Computed values

According to r²SCAN, Hf2SrBaO6 (#225) has a density of 7.959 g/cc and a mean NN distance of 2.239 angstrom.
At the GGA-PBEsol level, Ga2IrMn (#123) shows a density of 12.01 g/cc, a mean NN distance of 2.593 angstrom, a unit-cell parameter a of 2.875 angstrom, a lattice parameter c of 6.468 angstrom and a mean distance d_avg of the 8 nearest atoms from the Ir site of 2.607 angstrom.
At the PBE+D3(BJ) level, SnZnO2 (#99) shows a density of 5.356 g/cc, a mean NN distance of 2.073 angstrom, a unit-cell parameter a of 3.884 angstrom, a lattice parameter c of 4.440 angstrom and a mean distance d_avg of the 4 nearest atoms from the Zn site of 2.019 angstrom.
According to rVV10, YPbAsI2 (P-6m2) has a density of 4.646 g/cc, a mean NN distance of 3.095 angstrom, a unit-cell parameter a of 4.645 angstrom, a lattice parameter c of 11.95 angstrom and a mean distance d_avg of the 3 nearest atoms from the As site of 2.682 angstrom.